Simulation summary

## CaF2 in Fm-3m, Hf on Ca's site
DFT-r2SCAN results
Hf–F nearest-neighbour bond length for charge -1: 2.13 Å
Hf displacement from the ideal lattice site, charge state -1: 0.44 Å
Hf–F nearest-neighbour bond length for charge -2: 2.26 Å
Hf displacement from the ideal lattice site, charge state -2: 0.43 Å

## α-aluminum fluoride in R-3c, Hf incorporated on the Al sublattice
DFT-HSE06 results
remark: this charge state isn't settled
Hf–F nearest-neighbour bond length for charge +1: 1.97 Å
Hf displacement from the ideal lattice site, charge state +1: 0.00 Å
Hf–F nearest-neighbour bond length for charge 0: 2.03 Å
Hf displacement from the ideal lattice site, charge state 0: 0.00 Å
Hf–F nearest-neighbour bond length for charge -1: 1.94 Å
Hf displacement from the ideal lattice site, charge state -1: 0.57 Å